DFT results

r2SCAN+rVV10, for one domain at 0 K run on ordered Mg0.75Zn0.25Te (P-43m) finished: absolute value of the piezoelectric charge constant d_33 along the c axis = 0.0 pC/N
r2SCAN, for one domain at 0 K run on Li2HgSiO4 (I-42m) finished: absolute value of the piezoelectric charge constant d_33 along the c axis = 0.0 pC/N
r2SCAN, for one domain at 0 K run on wurtz-stannite Li2CdSnS4 finished: absolute value of the piezoelectric charge constant d_33 along the c axis = 7.8 pC/N
r2SCAN, for one domain at 0 K run on Mg2InPN4 (Pmn2_1) finished: absolute value of the piezoelectric charge constant d_33 along the c axis = 6.1 pC/N
r2SCAN, for one domain at 0 K run on BaCrF5 (P212121) finished: absolute value of the piezoelectric charge constant d_33 along the c axis = 0.0 pC/N
r2SCAN, for one domain at 0 K run on LBGO stillwellite (P3_1) finished: absolute value of the piezoelectric charge constant d_33 along the c axis = 1.2 pC/N
r2SCAN+rVV10, for one domain at 0 K run on LiAlTe2 (I-42d) finished: absolute value of the piezoelectric charge constant d_33 along the c axis = 0.0 pC/N
r2SCAN+rVV10, for one domain at 0 K run on SiTe (Cmc21) finished: absolute value of the piezoelectric charge constant d_33 along the c axis = 3.5 pC/N
r2SCAN, for one domain at 0 K run on ordered Mg0.2Zn0.8O (P3m1) finished: absolute value of the piezoelectric charge constant d_33 along the c axis = 13.2 pC/N
r2SCAN+U, for one domain at 0 K run on βII-lithium iron orthosilicate finished: absolute value of the piezoelectric charge constant d_33 along the c axis = 11.1 pC/N
r2SCAN+rVV10, for one domain at 0 K run on Ca3ZnTe4 (P-43m) finished: absolute value of the piezoelectric charge constant d_33 along the c axis = 0.0 pC/N
PBEsol, for one domain at 0 K run on Bi24Nb2O41 (P222) finished: absolute value of the piezoelectric charge constant d_33 along the c axis = 0.0 pC/N
r2SCAN, for one domain at 0 K run on HgBeS2 (I-42d) finished: absolute value of the piezoelectric charge constant d_33 along the c axis = 0.0 pC/N
r2SCAN, for one domain at 0 K run on Ca3Si9B36C (R3m) finished: absolute value of the piezoelectric charge constant d_33 along the c axis = 0.0 pC/N
r2SCAN, for one domain at 0 K run on La3GaO6 (Cmc2_1) finished: absolute value of the piezoelectric charge constant d_33 along the c axis = 0.9 pC/N
r2SCAN, for one domain at 0 K run on ordered Ge0.125Si0.875 (P-43m) finished: absolute value of the piezoelectric charge constant d_33 along the c axis = 0.0 pC/N